Simulation summary

| Compound | Space group | Case | Functional | Remark | Result |
|---|---|---|---|---|---|
| an isolated pair of neutral B and Y atoms | - | lowest electronic state found, relative to the separate atoms | scalar-relativistic PBE0 | not checked against measurements | two-body interaction energy at 0.9 Å separation 61.67 eV; two-body interaction energy at 1 Å separation 37.31 eV; two-body interaction energy at 1.1 Å separation 22.51 eV; two-body interaction energy at 1.2 Å separation 13.63 eV; two-body interaction energy at 1.3 Å separation 8.241 eV; two-body interaction energy at 1.4 Å separation 4.803 eV |
| non-crystalline InGaZnO4 | - | O atom (bonded to 3 In; 3.47 Å from the defect) at interstitial H (charge -1; as H on metal; nearest metals In at 1.9 Å, Ga at 2.0 Å, Zn at 2.6 Å, Ga at 3.1 Å and Zn at 3.4 Å) | r2SCAN | such values missed their lab check; a learned potential made the glass; usually not the lowest form at this charge | C_Q(¹⁷O) 5.33 MHz; electric field gradient asymmetry parameter 0.33 |
| gas-phase DEA pathway of P(SiH3)2 with P(SiH3)⁻ as the ionic fragment and SiH3 as the neutral fragment | - | - | PBE0-D3(BJ)//ωB97X-D3(BJ) | not checked against measurements | thermochemical threshold E_th(0 K) 1.29 eV |
| amorphous Al2O3 with 7.2 OH per nm² | - | inhibitor layer of methoxytrimethylsilane (bound by SiMe3(OMe) + H* → SiC3H9* + CH4O), 1.11 nm² cell, 0.9 molecules per nm² | r2SCAN+rVV10 | one patch of a glass that a learned potential made; sensitive to the site; the slab has a lower form; this layer may not form | van der Waals surface coverage 0.27; largest pinhole diameter 8.0 Å; average adsorbate height above the surface (to the top atom of each molecule) 3.9 Å |
| Σ73 (981)[-111] symmetric tilt grain boundary in fcc Cu | - | - | PBEsol | the same calculation in r2SCAN missed its lab check; a lower structure may exist; may depend on the cell's size | grain-boundary energy, γ_GB 0.630 J m⁻² |
| AlCl3 adsorbed on bare anatase TiO2(001) | - | coverage 0.78 per nm², intact | rev-vdW-DF2//r2SCAN+rVV10 | not checked against measurements; partly dissociated, with a bond stretched by over 18%; the real surface's reconstruction is left out; a bond of the surface opens | adsorption energy using one-half the total energy of free Al2Cl6 as the zero -3.33 eV |
| BF3 adsorbed on Mo(111) | - | - | rev-vdW-DF2 | - | change in zero-point vibrational energy (ZPVE) upon adsorption -0.04 eV; net Bader charge of the adsorbate -0.92 e; ΔΦ_ads at an area of 1.2 nm² per adsorbate 0.33 eV; maximum harmonic vibrational wavenumber of the adsorbate 818 cm-1 |
| the gas-phase addition MoOF4 + BCl3 → Mo(BCl2O)ClF4 | - | - | CCSD(T)//ωB97X-D3(BJ) | not checked against measurements | Δ_rH(298 K) 31.2 kJ mol⁻¹ |
| Ruddlesden-Popper Sr4Ti3O10 | - | (001) film at +2% biaxial strain, space group Aea2, the ideal Ruddlesden-Popper cell's axes a ≤ b, single domain at 0 K and fixed strain | PBEsol | the same calculation in r2SCAN+rVV10 missed its lab check; the cell is polar, so this may be a frozen ferroelectric's response | average static permittivity ⟨ε_s⟩ 63.0; zero-frequency dielectric constant for E ⊥ film plane 30.5; static dielectric tensor component ε_aa 79.2; static dielectric tensor component ε_bb 79.2; static dielectric constant along c 30.5 |
| 2H-MoS2 | P63/mmc | C on Mo's site | HSE06 | a charge may not be stable | lowest stable net charge -2 e |
| bare W(110) | - | reaction EtI → C2H4* + I* + H* (in which further bonds part too; EtI = iodoethane), 1.13 nm² cell | optB88-vdW//r2SCAN+rVV10 | not checked against measurements; other bonds change too | adsorbed-product state energy with respect to the isolated reactants -3.73 eV |
| decomposition of adsorbed Rh(acac)2 to adsorbed Rh(acac) and adsorbed acetylacetonate on Rh(111) | - | acac: acetylacetonate | RPBE//rev-vdW-DF2 | this method puts whole depositions too far uphill | reaction energy with each species adsorbed separately 0.25 eV |
| regular Si-Si bond near the Si(001)/SiO2 interface (nitrided SiO2) | - | 1.1 Å deep in the Si from interface 2, site with 1 O and 3 Si bonds | HISS | one site in one model; shallow levels aren't counted | stable charge state throughout the Si band gap 0.00 e |
| HF2⁻ attack on the germanium model cluster GeH(GeH3)2-H in water with cleavage of the Ge–H bond | - | 3 additional explicit water molecules, 1 M etchant, direct pathway without adduct formation | ωB97M-V/SMD//B3LYP-D4 | this method missed its lab check; ωB97M-V's barriers for Ge and SiGe are far above those from measured etch rates | gas-phase electronic contribution to the activation free energy at 25 °C 48.6 kJ mol⁻¹; solvation part of ΔG_act (continuum model, T = 25 °C) 32.3 kJ mol⁻¹; ZPE correction to the activation free energy at 25 °C 0.4 kJ mol⁻¹; thermal contribution to the activation enthalpy (excluding zero-point energy) at 25 °C 2.8 kJ mol⁻¹; -TΔS term in the Gibbs free energy barrier at 25 °C 49.3 kJ mol⁻¹ |
| α-quartz GeO2 | P3121 | B on O's site | DD-RSH-CAM | - | minimum B–O interatomic distance in charge state +3 1.30 Å; off-center displacement of B (charge state +3) 2.90 Å; minimum B–O interatomic distance in charge state +1 1.30 Å; off-center displacement of B (charge state +1) 2.52 Å; minimum B–O interatomic distance in charge state -1 1.28 Å; off-center displacement of B (charge state -1) 0.33 Å |
| TiN (100), bare | - | reaction MoCl5 → MoCl4* + Cl* at a full inhibitor layer of butyltrihydroxysilane (bound by Si(nBu)(OH)3 → SiC4H11O3* + ½ H2; 5.6 per nm²), less one molecule per cell,, 1.78 nm² periodic slab, gas held at 10 Pa | transition-state theory on r2SCAN+rVV10 | not checked against measurements; an unconfirmed saddle; the adsorbed precursor is ionized, so this holds only at about one per cell; with estimated vibrations | Arrhenius activation energy referenced to the adsorbed state at 400 °C 0.19 eV; log10 of the pre-exponential factor for the reaction from the adsorbed state in s⁻¹ at 400 °C 10.8; log10 of the rate constant from the adsorbed state in s⁻¹ at 400 °C 9.3; log10 of the site-normalized forward reaction rate in s⁻¹ at 400 °C, treating the reaction as irreversible 4.1 |